r2SCAN+rVV10 gives the (111) surface of ZrAu [Cmcm] an E$_{surf}$ of 1.66 J/m2.

PBEsol, with HSE06's band energies predicts that MgMoN$_{2}$ [P6$_{3}$/mmc] has an acoustic phonon contribution to electron resistivity (to the nearest 5%) of 5 %, an electron momentum relaxation time of 52 fs, a mobility of electrons along the most favourable axis, calculated with full matrix elements of 250 cm²/Vs, a magnitude of the Seebeck coefficient at an electron concentration of 10¹⁸ cm⁻³ in that model of 540 μV K⁻¹, an electron density-of-states effective mass (HSE06) of 2.77 m_0 and a μ$_{n}$ in the basal plane of a hexagonal, trigonal or tetragonal structure of 250 cm²/Vs.

r2SCAN+rVV10 predicts that Tl$_{2}$AlF$_{5}$·H$_{2}$O [Cmcm] (nonmagnetic calculation) has a formation energy per atom of -2.46 eV atom⁻¹.

r2SCAN+rVV10, for one domain at 0 K gives BaZnF4 [Cmc21] an absolute value of the piezoelectric charge constant d$_{33}$ along the c axis of 10.8 pC/N.